PBEsol+SOC gives a freestanding sheet of MoSeTaTe<sub>3</sub> (remark: doubtful) a density of states within about 0.4 eV of the Fermi level of 0.577 states/eV per atom. DFT-PBEsol predicts that Ta substituting for Mo in ReMoO6 (P4mm) (1 in 4) has a lattice constant a of 5.339 Å and a mean distance from the doped site to its 6 nearest neighbours of 1.963 Å. DFT-PBEsol predicts that the (110) surface of cubic CuLiPd<sub>2</sub> (Fm-3m, #225) (film thickness 6.4 Å) has a calculated band gap of 0.0 eV. HSE06@PBE gives the (100) surface of matlockite-type SrFBr (P4/nmm) (4.2 Å film) an electron affinity of 2.0 eV.